Computed values

1. (100) face of Cu2O with 5.6 bridging OH groups per square nanometer, as a model of natively oxidized copper, against amorphous SiO2 with 4.1 OH groups per square nanometer, initial uptake of MoCl5 after the inhibitor aniline (100 Pa; a full layer wherever it stays), precursor at 10 Pa: transition-state theory on rev-vdW-DF2//r2SCAN+rVV10 (no better than guessing on published processes) (remark: this method missed its lab check on sticking probabilities; first steps on ideal surfaces, not a film's selectivity; one patch of a glass that a learned potential made; the slab has a lower form; this approach missed its lab check on selectivity; uptake on SiO2 may be too low; uptake on oxidised Cu is rough) log10(rate on oxidised Cu / rate on SiO2) at 250 °C -17.3, log10(rate on oxidised Cu / rate on SiO2) at 400 °C -13.3